DFT results

## CdPdO₂ (P4/mmm)
MACE-MPA-0 (machine-learned potential) results
remark: without LO-TO splitting
ω_max(Γ): 573 cm^-1

## MoNi (P4/mmm)
PET-OMat-S (machine-learned potential) results
bulk modulus B0: 229 GPa

## Ga₂Al₃P₂As₃ (R3m), +3% uniaxial strain along [1-100], other dimensions held
PBEsol results
mean NN distance: 2.421 angstrom
shortest bond length from As to its first coordination sphere: 2.451 angstrom
first-shell As bond distance (max.): 2.476 angstrom

## Lu₂ScIn₉ (P3̄m1)
MS2 results
mean density of states in a window of roughly ±0.4 eV centred on EF: 0.428 states/eV per atom